Calculated properties

At the PET-MAD-S 1.6+D3(BJ) (machine-learned potential) level, AlSeF (P-1) shows a bulk elastic modulus of 30 GPa. At the r²SCAN-L level, Ti2PtSe6 (C2/m) (pressurized to 3 GPa) shows an average DOS within approximately ±0.2 eV of the Fermi level of 0.136 states/eV per atom.